{"formula": "methylated amorphous SiO2 with 2.8 × 10¹⁴ Si-CH3/cm² and 1.4 × 10¹⁴ OH/cm² (SiOCH model)", "case": "dicarbonyl(cyclopentadienyl)(ethyl)ruthenium adsorbed, cell footprint 1.45 nm²", "xc": "r²SCAN+rVV10", "remark": "one patch of a glass that a learned potential made; the slab may have a lower form", "adsorption-induced dipole moment per cell, positive if its positive end points away from the surface [e Å]": 0.17, "adsorption-energy ZPE correction [eV]": 0.04, "ΔS_ads^harm at 250 °C, 1 bar [J/(mol K)]": -200}